Calculated properties

Task: estimate the rev-vdW-DF2 result for the reaction SiH4* → SiH3* + H* on Si-terminated TaSi2(10-12) precovered with 6.5 I per nm² (1.53 nm² cell) (remark: the barrier may be far too high, as the path may not begin at the reactant's lowest pose; the surface itself rearranges; the layer rearranges into a higher form than its reference, and a lower one may exist; the search may have missed a lower arrangement of the layer; getting through the layer probably has a higher barrier).
Answer: Si-H distance in the transition state (breaking bond) 1.98 Å, magnitude of the transition state's imaginary frequency (rigid slab) 229 cm-1, net Bader charge on the adsorbate in the transition state -0.99 e and zero-point correction to the forward barrier -0.10 eV

Task: estimate the rev-vdW-DF2 result for the decomposition of Si3H8* to SiH3SiHSiH3* + H* over silicon-terminated tetragonal WSi2(112) with preadsorbed bromine (6.4 atoms/nm²) (lateral cell area: 1.24 nm²) (remark: the layer has a lower arrangement that the search missed; the surface itself rearranges; the layer rearranges into a higher form than its reference, and a lower one may exist).
Answer: Si-H distance in the transition state (breaking bond) 1.74 Å, magnitude of the transition state's imaginary frequency (rigid slab) 360 cm-1, net Bader charge on the adsorbate in the transition state -0.11 e and zero-point correction to the forward barrier -0.06 eV

Q: What does rev-vdW-DF2 give for the reaction SiH2Cl2* → SiHCl2* + H* on Si-terminated CoSi2(111) precovered with 2.7 Me-amd per nm² (1.49 nm² cell, Me-amd: N,N'-dimethylacetamidinate) (remark: the layer has a lower arrangement that the search missed)?
A: The Si-H distance in the transition state (breaking bond) is 1.57 Å, the magnitude of the transition state's imaginary frequency (rigid slab) is 83 cm-1, the net Bader charge on the adsorbate in the transition state is -0.57 e and the zero-point correction to the forward barrier is -0.07 eV.

Task: estimate the rev-vdW-DF2 result for H elimination from adsorbed Si3H8 to adsorbed SiH3SiH2SiH2 on Si-terminated RhSi(011) (MnP-type, lattice axes b < a < c) carrying 8.8 Cl/nm² (lateral cell area: 1.58 nm²) (remark: the barrier may be too low, as DFT didn't follow the whole path).
Answer: Si-H distance in the transition state (breaking bond) 2.14 Å, magnitude of the transition state's imaginary frequency (rigid slab) 229 cm-1, net Bader charge on the adsorbate in the transition state 0.43 e and zero-point correction to the forward barrier -0.04 eV

Q: What does rev-vdW-DF2 give for the surface reaction Si2H6* → SiH3SiH2* + H* on the (110) face of CsCl-type RuSi with mixed Ru–Si termination and 2.1 preadsorbed C(CH2)3 per nm² (0.97 nm² cell, tmm: trimethylenemethane)?
A: The Si-H distance in the transition state (breaking bond) is 3.19 Å, the magnitude of the transition state's imaginary frequency (rigid slab) is 517 cm-1, the net Bader charge on the adsorbate in the transition state is 0.16 e and the zero-point correction to the forward barrier is -0.08 eV.

Q: What does rev-vdW-DF2 give for SiH2Cl2* → SiHCl2* + H* on Ni/Si-terminated NiSi(111) with 0.6 iPr-dad per nm² (1.54 nm² cell, iPr-dad: 1,4-diisopropyl-1,4-diazabutadiene)?
A: The Si-H distance in the transition state (breaking bond) is 1.58 Å, the magnitude of the transition state's imaginary frequency (rigid slab) is 43 cm-1, the net Bader charge on the adsorbate in the transition state is -0.15 e and the zero-point correction to the forward barrier is -0.01 eV.

Task: estimate the rev-vdW-DF2 result for the SiH3Cl* → SiH2Cl* + H* elementary reaction on Si-terminated IrSi ((011) facet, axes b < a < c) with an Ir precoverage of 19.1 per nm² (lateral cell area: 1.57 nm²) (remark: the saddle is mainly another motion than the bond's breaking).
Answer: Si-H distance in the transition state (breaking bond) 1.52 Å, magnitude of the transition state's imaginary frequency (rigid slab) 53 cm-1, net Bader charge on the adsorbate in the transition state 0.11 e and zero-point correction to the forward barrier -0.03 eV

Q: What does rev-vdW-DF2 give for H loss from SiHI2* to give SiI2* and H* on the Si-terminated (110) facet of Mo3Si already carrying 14.8 F adatoms per nm² (lateral cell area: 1.35 nm²) (remark: the layer has a lower arrangement that the search missed; the surface itself rearranges; the layer rearranges into a higher form than its reference, and a lower one may exist; may include a further rebuilding of the surface)?
A: The Si-H distance in the transition state (breaking bond) is 2.14 Å, the magnitude of the transition state's imaginary frequency (rigid slab) is 198 cm-1, the net Bader charge on the adsorbate in the transition state is -0.19 e and the zero-point correction to the forward barrier is -0.07 eV.